{"compound": "cleavage of SiHCl3* into SiCl3* + H* on a tetragonal MoSi2(112) slab terminated by Si and pre-covered by 8.1 CO per nm²", "system": "1.24 nm² cell", "method": "harmonic transition-state theory on r2SCAN+rVV10//rev-vdW-DF2", "remark": "the same calculation in rev-vdW-DF2 missed its lab check on clean surfaces' barriers; the layer has a lower arrangement that the search missed; the surface itself rearranges; counts from the reactant's rearranged layer; the top may be too high, as its layer is in a higher form than the reactant's; may include a further rebuilding of the surface; any barrier to entering the layer is left out; only an estimate, as no saddle converged; may be too fast, as any rise to the separated fragments isn't counted", "log10 of the reactive sticking coefficient at 300 °C, neglecting site blocking by the layer": -7.5}
{"compound": "adsorbed Si2H6 → adsorbed SiH3SiH2 + adsorbed H on Co/Si-terminated CoSi(100) bearing 3.2 Me-amd ligands per nm²", "system": "1.56 nm² cell, Me-amd: N,N'-dimethylacetamidinate", "method": "harmonic transition-state theory on RPBE//rev-vdW-DF2", "remark": "the layer has a lower arrangement that the search missed", "log10 of the reactive sticking coefficient at 300 °C, neglecting site blocking by the layer": -15.2}
{"compound": "reaction Rh(EtCp)(cod)* → Rh(EtCp)* + cod* on Rh(111) precovered with 7.6 O per nm²", "system": "1.57 nm² cell, cod: 1,5-cyclooctadiene", "method": "harmonic transition-state theory on rev-vdW-DF2", "remark": "this method missed its lab check on clean surfaces' barriers; the layer has a lower arrangement that the search missed; the search may have missed a lower arrangement of the layer; the path may rise further; only an estimate, as no saddle converged; may be too fast, as any rise to the separated fragments isn't counted", "log10 of the reactive sticking coefficient at 300 °C, neglecting site blocking by the layer": -4.7}
{"compound": "NH3(ads) → NH2(ads) + H(ads) on Mo(321) at a C6H6 precoverage of 1.2 nm⁻²", "system": "1.67 nm² cell", "method": "harmonic transition-state theory on optB88-vdW//rev-vdW-DF2", "remark": "the same calculation in rev-vdW-DF2 missed its lab check on clean surfaces' barriers; any barrier to entering the layer is left out", "log10 of the reactive sticking coefficient at 300 °C, neglecting site blocking by the layer": 0.0}
{"compound": "the reaction Si3H8* → SiH3SiHSiH3* + H* on Ru/Si-terminated CsCl-type RuSi(110) precovered with 12.3 O per nm²", "system": "0.97 nm² cell", "method": "harmonic transition-state theory on r2SCAN+rVV10//rev-vdW-DF2", "remark": "the same calculation in rev-vdW-DF2 missed its lab check on clean surfaces' barriers; the layer has a lower arrangement that the search missed; the barrier may be too high, as the path starts above the reactants' lowest state; the surface itself rearranges; counts from the reactant's rearranged layer; the top may be too high, as its layer is in a higher form than the reactant's; the search may have missed a lower arrangement of the layer; may include a further rebuilding of the surface; a lower path, on which other bonds change too, may exist; any barrier to entering the layer is left out", "log10 of the reactive sticking coefficient at 300 °C, neglecting site blocking by the layer": -5.9}
{"compound": "the reaction CH3CH2OH* → CH3CH2O* + H* on Ru(0001) precovered with 1.9 (MeCp) per nm²", "system": "1.59 nm² cell", "method": "harmonic transition-state theory on RPBE//rev-vdW-DF2", "remark": "any barrier to entering the layer is left out", "log10 of the reactive sticking coefficient at 300 °C, neglecting site blocking by the layer": -10.0}
{"compound": "reaction Ni(tmeda)Cl2* → NiCl2* + tmeda* on Al/Ni-terminated NiAl(110) precovered with 6.1 Cl per nm²", "system": "1.64 nm² cell, tmeda: tetramethylethylenediamine", "method": "harmonic transition-state theory on r2SCAN+rVV10//rev-vdW-DF2", "remark": "the same calculation in rev-vdW-DF2 missed its lab check on clean surfaces' barriers; the barrier may be too high, as the path starts above the reactants' lowest state; the search may have missed a lower arrangement of the layer; the path may rise further; any barrier to entering the layer is left out; only an estimate, as no saddle converged; may be too fast, as any rise to the separated fragments isn't counted; may be bound too weakly, as this method favours another spin", "log10 of the reactive sticking coefficient at 300 °C, neglecting site blocking by the layer": 0.0}
{"compound": "the reaction H2O* → OH* + H* on Ir(211) precovered with 1.6 (MeCp) per nm²", "system": "1.82 nm² cell", "method": "harmonic transition-state theory on r2SCAN+rVV10//rev-vdW-DF2", "remark": "the same calculation in rev-vdW-DF2 missed its lab check on clean surfaces' barriers; any barrier to entering the layer is left out", "log10 of the reactive sticking coefficient at 300 °C, neglecting site blocking by the layer": -0.4}
{"compound": "PtF6* ⟶ PtF5* + F* on a 2.5 nm⁻² H-precovered, Si-terminated PtSi(011) surface (b < a < c)", "system": "1.58 nm² cell", "method": "harmonic transition-state theory on optB88-vdW//rev-vdW-DF2", "remark": "the same calculation in rev-vdW-DF2 missed its lab check on clean surfaces' barriers; any barrier to entering the layer is left out; may be too fast, as any rise to the separated fragments isn't counted; further bonds break past the saddle", "log10 of the reactive sticking coefficient at 300 °C, neglecting site blocking by the layer": 0.0}
{"compound": "elementary step Al(CH3)2F* + * → Al(CH3)2* + F* on Pt(111)", "method": "harmonic transition-state theory on rev-vdW-DF2", "remark": "this method missed its lab check on barriers; the barrier may be far too high, as the path may not begin at the reactant's lowest pose; a reactant or product has no intact minimum", "log10 of the probability of reaction per surface impingement from the gas at 300 °C": -0.2}
{"compound": "decomposition of WBr5* to WBr4* + Br* over silicon-terminated tetragonal WSi2(112) with preadsorbed chlorine (6.4 atoms/nm²)", "system": "1.24 nm² cell", "method": "harmonic transition-state theory on optB88-vdW//rev-vdW-DF2", "remark": "the same calculation in rev-vdW-DF2 missed its lab check on clean surfaces' barriers; the layer has a lower arrangement that the search missed; the surface itself rearranges; the layer rearranges into a higher form than its reference, and a lower one may exist; may include a further rebuilding of the surface; any barrier to entering the layer is left out; may be too fast, as any rise to the separated fragments isn't counted", "log10 of the reactive sticking coefficient at 300 °C, neglecting site blocking by the layer": -0.2}
{"compound": "reaction Rh(CH2CHCH2)(CO)2* → Rh(CH2CCH2)(CO)2* + H* on Si-terminated MnP-type RhSi(011) (axes b < a < c) precovered with 3.8 CH2CHCH2 per nm²", "system": "1.58 nm² cell", "method": "harmonic transition-state theory on rev-vdW-DF2", "remark": "this method missed its lab check on clean surfaces' barriers; the layer has a lower arrangement that the search missed; the surface itself rearranges; the barrier may be too low, as DFT didn't follow the whole path; any barrier to entering the layer is left out; may be too fast, as any rise to the separated fragments isn't counted", "log10 of the reactive sticking coefficient at 300 °C, neglecting site blocking by the layer": -5.0}
{"compound": "reaction Co(acac)3* → Co(acac)2* + acac* on Si-terminated CoSi2(111) precovered with 2.0 acac per nm²", "system": "1.49 nm² cell, acac: acetylacetonate", "method": "harmonic transition-state theory on RPBE//rev-vdW-DF2", "remark": "the surface itself rearranges; a lower path may have been missed; DFT didn't follow the whole path; may be too fast, as any rise to the separated fragments isn't counted", "log10 of the reactive sticking coefficient at 300 °C, neglecting site blocking by the layer": -45.4}
{"compound": "SiH2Cl2* dissociation to SiH2Cl* + Cl* over I-precovered (5.9 nm⁻²), Si-terminated C54-TiSi2(111)", "system": "1.36 nm² cell", "method": "harmonic transition-state theory on RPBE//rev-vdW-DF2", "remark": "the layer has a lower arrangement that the search missed; the surface itself rearranges; counts from the reactant's rearranged layer; the saddle is mainly another motion than the bond's breaking", "log10 of the reactive sticking coefficient at 300 °C, neglecting site blocking by the layer": -23.7}
{"compound": "SiHCl3* → SiHCl2* + Cl* on the Si-terminated NbSi2(10-12) surface with 7.8 CH3/nm² preadsorbed", "system": "1.53 nm² cell", "method": "harmonic transition-state theory on optB88-vdW//rev-vdW-DF2", "remark": "the same calculation in rev-vdW-DF2 missed its lab check on clean surfaces' barriers; the barrier may be too high, as the path starts above the reactants' lowest state; the surface itself rearranges; the layer rearranges into a higher form than its reference, and a lower one may exist; may include a further rebuilding of the surface; the barrier may be too low, as DFT didn't follow the whole path", "log10 of the reactive sticking coefficient at 300 °C, neglecting site blocking by the layer": -21.7}
{"compound": "reaction Cu(hfac)2* → Cu(hfac)* + hfac* on Al/Cu-terminated θ-CuAl2(101)", "system": "hfac: hexafluoroacetylacetonate", "method": "harmonic transition-state theory on optB88-vdW//rev-vdW-DF2", "remark": "the same calculation in rev-vdW-DF2 missed its lab check on barriers; the program warned about an electronic state; it probably has a faster way to split; no saddle was found on the path; further bonds break past the saddle", "log10 of the probability of reaction per surface impingement from the gas at 300 °C": 0.0}
{"compound": "Cl transfer to the surface (Al(CH3)2Cl* → Al(CH3)2* + Cl*) on the Al-terminated Al3Ti(110) slab with a preadsorbed Br layer of 8.6 atoms nm⁻²", "system": "1.4 nm² cell", "method": "harmonic transition-state theory on r2SCAN+rVV10//rev-vdW-DF2", "remark": "the same calculation in rev-vdW-DF2 missed its lab check on clean surfaces' barriers; the layer has a lower arrangement that the search missed; the surface itself rearranges; counts from the reactant's rearranged layer; the top may be too high, as its layer is in a higher form than the reactant's; may include a further rebuilding of the surface; may be too fast, as any rise to the separated fragments isn't counted", "log10 of the reactive sticking coefficient at 300 °C, neglecting site blocking by the layer": -16.5}
{"compound": "Si2Cl6* → SiCl2SiCl3* + Cl* on the Ni-terminated (100) surface of δ-Ni2Si (b < a < c setting) with 3.8 CO/nm² preadsorbed", "system": "1.05 nm² cell", "method": "harmonic transition-state theory on RPBE//rev-vdW-DF2", "remark": "the layer rearranges into a higher form than its reference, and a lower one may exist; any barrier to entering the layer is left out; DFT didn't follow the whole path; may be too fast, as any rise to the separated fragments isn't counted", "log10 of the reactive sticking coefficient at 300 °C, neglecting site blocking by the layer": -20.3}
{"compound": "H transfer to the surface (SiH3Cl* → SiH2Cl* + H*) on the Si-terminated Mo3Si(110) slab with a preadsorbed O layer of 17.0 atoms nm⁻²", "system": "1.35 nm² cell", "method": "harmonic transition-state theory on rev-vdW-DF2", "remark": "this method missed its lab check on clean surfaces' barriers; the layer has a lower arrangement that the search missed; the surface itself rearranges; counts from the reactant's rearranged layer; the top may be too high, as its layer is in a higher form than the reactant's; the search may have missed a lower arrangement of the layer; may include a further rebuilding of the surface; only an estimate, as no saddle converged", "log10 of the reactive sticking coefficient at 300 °C, neglecting site blocking by the layer": -38.9}
{"compound": "reaction Al(CH3)2Cl* → Al(CH3)Cl* + CH3* on Al-terminated γ-TiAl(110) precovered with 8.8 Cl per nm²", "system": "1.37 nm² cell", "method": "harmonic transition-state theory on optB88-vdW//rev-vdW-DF2", "remark": "the same calculation in rev-vdW-DF2 missed its lab check on clean surfaces' barriers; the layer has a lower arrangement that the search missed; the barrier may be far too high, as the path may not begin at the reactant's lowest pose; the saddle has no imaginary mode on a rigid slab; the surface itself rearranges; counts from the reactant's rearranged layer; the top may be too high, as its layer is in a higher form than the reactant's; the search may have missed a lower arrangement of the layer; may include a further rebuilding of the surface; the layer is metastable; the saddle is mainly another motion than the bond's breaking; may be too fast, as any rise to the separated fragments isn't counted", "log10 of the reactive sticking coefficient at 300 °C, neglecting site blocking by the layer": -21.9}
{"compound": "Cl loss from adsorbed SiH3Cl to give SiH3* and Cl* on the Ni/Si termination of NiSi(111) after preadsorption of 8.6 CO/nm²", "system": "1.16 nm² cell", "method": "harmonic transition-state theory on rev-vdW-DF2", "remark": "this method missed its lab check on clean surfaces' barriers; the barrier may be too high, as the path starts above the reactants' lowest state; the surface itself rearranges; the layer rearranges into a higher form than its reference, and a lower one may exist", "log10 of the reactive sticking coefficient at 300 °C, neglecting site blocking by the layer": -18.6}
{"compound": "reaction SiH3N(CH3)2* → N(CH3)2* + SiH3* on Si-terminated IrSi(011) (axes b < a < c) precovered with 19.1 Ir per nm²", "system": "1.57 nm² cell", "method": "harmonic transition-state theory on optB88-vdW//rev-vdW-DF2", "remark": "the same calculation in rev-vdW-DF2 missed its lab check on clean surfaces' barriers; only an estimate, as no saddle converged; may be too fast, as any rise to the separated fragments isn't counted; a reactant or product has no intact minimum; further bonds break past the saddle", "log10 of the probability of reaction per surface impingement from the gas at 300 °C": 0.0}
{"compound": "H transfer to the surface (SiH3N(CH3)2* → SiH2N(CH3)2* + H*) on the Si-terminated TaSi2(10-12) slab with a preadsorbed F layer of 15.7 atoms nm⁻²", "system": "1.53 nm² cell", "method": "harmonic transition-state theory on RPBE//rev-vdW-DF2", "remark": "the layer has a lower arrangement that the search missed; the barrier may be too high, as the path starts above the reactants' lowest state; the surface itself rearranges; counts from the reactant's rearranged layer; the top may be too high, as its layer is in a higher form than the reactant's; the search may have missed a lower arrangement of the layer; may include a further rebuilding of the surface; any barrier to entering the layer is left out; may be too fast, as any rise to the separated fragments isn't counted", "log10 of the reactive sticking coefficient at 300 °C, neglecting site blocking by the layer": -17.7}